Computed values

W3Mo4 (Fmm2), +1.6% uniaxial strain along [001]; BEEF-vdW; theoretical band gap: 0.00 eV
As2TiV (Pmc21, #26); HSE06; volume: 15.8 Å³/atom
CuPt (C2/m, #12); vdW-DF3-opt1; density of states within about 0.2 eV of the Fermi level: 0.627 states/eV per atom; mean Fermi velocity: 4.086 10⁵ m/s
Cu2In2STe3 (C2, #5), uniaxial strain ∥ [001]: +1.6%; GW (G0W0 from HSE06); theoretical smallest direct gap: 0.955 eV
F6Li2NaW (R-3, #148); MS1 (remark: doubtful: the average over energy may be far from the value at the Fermi level itself, and can even change the other way); density of states within about 0.2 eV of the Fermi level: 1.606 states/eV per atom
TiPtGe2 (Pmc21); PBEsol; lattice constant a: 3.351 Å; lattice constant b: 6.433 Å; lattice constant c: 6.054 Å; density: 9.879 g/cm³; mean distance to the nearest neighbour: 2.548 Å; shortest distance from Ge to its first shell of neighbours: 2.508 Å
LuSb5Y4 (I4/m, #87); MACE-MPA-0 (machine-learned potential); volume: 29.7 Å³/atom
As2AuBa2Cu (P-6m2, #187); PET-OMat-S (machine-learned potential); bulk modulus: 52 GPa
Hg2Mg2Sr (I4/mmm, #139); HSE06 (remark: without LO-TO splitting); highest zone-center phonon frequency: 231 cm-1
Pt2Cu2Al (R-3m); PET-OMat-S (machine-learned potential); lowest optical phonon at the zone centre (negative if imaginary): 50.96 cm⁻¹
CuLiO4Sr2 (P4/mmm, #123); N12; volume: 12.9 Å³/atom
C18H10Cl2As2 (P21/c, #14); HSE06+D3; theoretical band gap: 3.48 eV
AuGa2PdZr2 (P-3m1, #164), P-3m1 configuration, 38% heteroatomic pairs; PET-OMAD-S (machine-learned potential); volume: 17.5 Å³/atom
InN4Sc3 (Pm-3m, #221), +2% (001) biaxial strain; PBEsol (remark: doubtful); mean electronic relative permittivity: 12.58; long-wavelength refractive index (mean over directions): 3.547
CW3 (Pnma, #62); optB88-vdW; density of states within about 0.4 eV of the Fermi level: 0.453 states/eV per atom
MnNi2PtW2 (P4mm, #99); PBEsol+DMFT; largest lasting moment of a d shell in the paramagnet: 2.663 μB; largest instantaneous moment of a d shell: 3.094 μB